DFT results

When the C6H2Cl4InN2S4(001) surface [Cmcm] (top layer 0.5 Cl (out of S2Cl), then a half-occupied layer of InCl2, N, S2Cl0.5 (out of S2Cl), 2 C, C2H2, 2 C and S2Cl, from the bulk band edges) is calculated with HSE06, the electron affinity (EA) is 5.99 eV. We ran HSE06 on the C24H26Cd2N4O10(010) surface [P-1] (top layer H (out of HO), then H (out of CH2O2), CH (out of CH2), H (out of CH2), Cd, CHO2 (out of CH2O2), O (out of HO) and HN, from the bulk band edges) and found that its electron affinity (EA) is 1.68 eV. When the (211) surface of RbAu [Pm-3m] (ending in RbAu over RbAu, from the bulk band edges) is calculated with HSE06, the electron affinity (EA) is 2.63 eV. We ran r2SCAN on the (10-2) surface of InTa3O9 [P21/m] (ending in 2 O over 2 O and O, from the bulk band edges) and found that its electron affinity (EA) is 4.37 eV. When the Na3CoO3(100) surface [P-1] (top layer Na, then Co, from the bulk band edges) is calculated with r2SCAN+U, the electron affinity (EA) is 1.89 eV. When the (001) surface of SnF4 [I4/mmm] (ending in half a plane of F over SnF2, from the bulk band edges) is calculated with HSE06, the electron affinity (EA) is 6.91 eV. When the Sr2MnGe2O7(110) surface [P-421m] (top layer a half-occupied layer of Mn, then 2 O, from the bulk band edges) is calculated with HSE06, the electron affinity (EA) is 1.95 eV. When the ordered Cd0.5Zn0.5S(001) surface [I-42d] (top layer Zn (out of CdZn), then 2 S, from the bulk band edges) is calculated with HSE06, the electron affinity (EA) is 3.79 eV. When the Zn2GeSiAs4(110) surface [I-4] (top layer ZnSiAs2, then ZnGeAs2, from the bulk band edges) is calculated with r2SCAN, the electron affinity (EA) is 4.18 eV. We ran HSE06 on the (130) surface of AgSnO(PO4) [C2/c] (ending in 2 O over 2 O and O, from the bulk band edges) and found that its electron affinity (EA) is 4.27 eV. We ran HSE06 on the Sc2Se3(10-1) surface [C2/c] (top layer Sc2Se3, then Sc2Se3, from the bulk band edges) and found that its electron affinity (EA) is 4.33 eV. When the olivine Tm2ZnS4(110) surface (top layer 2 S, then ZnS2, from the bulk band edges) is calculated with HSE06 (remark: 4f levels left out), the electron affinity (EA) is 3.74 eV. We ran HSE06 on the LaIr3Si7(11-23) surface [R-3c] (top layer Si, then Si and 2 Si, from the bulk band edges) and found that its electron affinity (EA) is 3.88 eV. As measured, Gd2O3 (Ia-3) has an electron affinity of 2.5 eV. We ran r2SCAN on the Gd2O3(110) surface [Ia-3] (top layer Gd4O6, then GdO2, from the bulk band edges) and found that its electron affinity (EA) is 0.82 eV. We ran r2SCAN+U on the O3-NaCrO2(10-14) surface [R-3m] (top layer O, then NaCr, from the bulk band edges) and found that its electron affinity (EA) is 0.86 eV. We ran HSE06 on the Cu2ZnGeTeS3(20-1) surface [Cm] (top layer Cu2TeS, then Ge, from the bulk band edges) and found that its electron affinity (EA) is 4.69 eV. When the LaNiSb(100) surface [F-43m] (top layer Ni, then LaSb, from the bulk band edges) is calculated with HSE06, the electron affinity (EA) is 3.27 eV. We ran HSE06 on the SrB2O4(102) surface [Pbcn] (top layer a half-occupied layer of O, then a half-occupied layer of B2O2, a half-occupied layer of SrO2, a half-occupied layer of B2O2, a half-occupied layer of O and Sr, from the bulk band edges) and found that its electron affinity (EA) is 1.02 eV. We ran r2SCAN on the LaIrO3(010) surface [Pnma] (top layer a half-occupied layer of Ir, then O, from the bulk band edges) and found that its electron affinity (EA) is 4.27 eV. When Ta2O5 (phase not stated) is measured, the electron affinity is 3.2 eV. When the Ta2O5(110) surface [Pbam] (top layer O, then O and Ta, from the bulk band edges) is calculated with r2SCAN, the electron affinity (EA) is 4.10 eV. We ran r2SCAN on the CaAgPO4(112) surface [Cmcm] (top layer O, then O, from the bulk band edges) and found that its electron affinity (EA) is 3.19 eV. We ran HSE06 on the Ag2BeSnS4(103) surface [I-42m] (top layer Ag, then S, from the bulk band edges) and found that its electron affinity (EA) is 4.57 eV. When the Gd(NO3)(OH)2(10-1) surface [P21] (top layer a half-occupied layer of O, then N (out of NO), O (out of GdO), O, Gd (out of GdO), O (out of NO), H, H, a half-occupied layer of O and 2 O, from the bulk band edges) is calculated with HSE06, the electron affinity (EA) is 3.86 eV. We ran r2SCAN+rVV10 on the Ba3Al3P5(0001) surface [R-3c] (top layer 3 Ba, then 3 P, from the bulk band edges) and found that its electron affinity (EA) is 1.38 eV. When the GdFeO3-type BiRhO3(010) surface (top layer a half-occupied layer of BiO, then O, from the bulk band edges) is calculated with r2SCAN, the electron affinity (EA) is 3.81 eV. We ran r2SCAN on the CaAg2F4(241) surface [Cmmm] (top layer 2 F, then CaAg2, from the bulk band edges) and found that its electron affinity (EA) is 4.68 eV. When the (100) surface of Mg2Ti3O8 [C2/m] (ending in Mg over 4 O, from the bulk band edges) is calculated with r2SCAN, the electron affinity (EA) is 2.99 eV. We ran r2SCAN+rVV10 on the SrLaBi2S6(011) surface [P21/c] (top layer S, then S and Bi, from the bulk band edges) and found that its electron affinity (EA) is 4.16 eV. We ran HSE06 on the (010) surface of Sr3CaGe2 [Ibam] (ending in Sr over Ge, from the bulk band edges) and found that its electron affinity (EA) is 1.69 eV. We ran HSE06 on the (100) surface of Sc2O2(SeO3) [P21/c] (ending in O over Se, from the bulk band edges) and found that its electron affinity (EA) is 1.70 eV. When the AgSiF5(110) surface [C2/c] (top layer F, then Ag, from the bulk band edges) is calculated with HSE06, the electron affinity (EA) is 3.26 eV. We ran HSE06 on the Mg2MnTe3(010) surface [Cc] (top layer MgMnTe2, then Mg2Te2, from the bulk band edges) and found that its electron affinity (EA) is 3.04 eV.